Computed values

| Compound | Space group | System | Method | V/N [A^3/atom] |
|---|---|---|---|---|
| Th2N2BrCl | P4mm | 1/1 superlattice | PET-MAD-S 1.6 (machine-learned potential) | 20.6 |
| Sn2Pb2TeSSe2 | P4/mmm | 3/3 superlattice | PET-OMat-S (machine-learned potential) | 29.6 |